DFT results

Formula; System; Theory; Remark; Transition-state energy referenced to the reactants at infinite separation [eV]
amorphous HfO2 with 6.7 OH per nm²; "reaction Hf(NMe2)4 → HfC8H24N4(H)* (in which the surface's O-H bond parts, with what it took from the surface in brackets; Hf(NMe2)4 = tetrakis(dimethylamido)hafnium) at a full inhibitor layer of butyltrihydroxysilane (bound by Si(nBu)(OH)3 + OH* → SiC4H11O3* + H2O; 4.2 per nm²), 1.19 nm² cell"; rev-vdW-DF2//r2SCAN+rVV10; "not checked against measurements; from a constrained structure, not a true saddle; one patch of a glass that a learned potential made; the reference layer relaxed to a lower form; the top may be a constrained point on the way into the layer"; 0.62